Compound	Space group	System	Theory	Result
As1 Cu1 N1 P1	C2, #5	-	r²SCAN	D(E) averaged from about 0.4 eV below to about 0.4 eV above E_F 0.048 states/eV per atom; enthalpy of mixing ΔH_mix from the I-42d end members CuPN2 and CuPAs2 211.1 meV atom⁻¹
BaRh2B2	I4/mmm	-	GGA-PBEsol	D(E) averaged from about 0.4 eV below to about 0.4 eV above E_F 0.281 states/eV per atom
Cu7 Zn1	Fm-3m, #225	neutral C interstitial defect, supercell of 32 atoms	HSE	D(E) averaged from about 0.4 eV below to about 0.4 eV above E_F 0.217 states/eV per atom
LaPt2Zn2	I4/mmm	Au substituting for Zn, 1 in 10	HSE	D(E) averaged from about 0.4 eV below to about 0.4 eV above E_F 0.372 states/eV per atom